Computed values

Cr2GeO6 (Pnma), (111) surface / r2SCAN / γ_surf 0.7 J/m^2
BaSnSeS (110) (P21/c) / r2SCAN+rVV10 / γ_surf 0.5 J/m^2